DFT results

[r²SCAN] amorphous InGaZnO4 (cooled at 3 K/ps), O atom (bonded to 1 In and 2 Ga; 3.30 Å from the defect) at an O vacancy (charge 0; the missing O was bonded to 2 In and 1 Ga; nearest metals Ga at 1.6 Å, In at 1.8 Å, In at 2.4 Å, Ga at 3.3 Å and Zn at 3.4 Å) (remark: not checked against measurements; a learned potential made the glass; with the core hole its sign may differ): O 1s binding energy shift without final-state effects, relative to the O average in the defect-free film = 0.10 eV, change in the atom's initial-state O 1s binding energy on introducing the defect = -0.02 eV